Calculated properties

According to r2SCAN+rVV10, the (01-15) face of YMgNiBi2 [R3m] (NM calculation) has a specific surface energy of 0.96 J/m^2.

At the r2SCAN+rVV10 level, the (1 1 -1) face of Se5S [C2] (remark: may be polar) shows a specific surface energy of 0.22 J/m^2.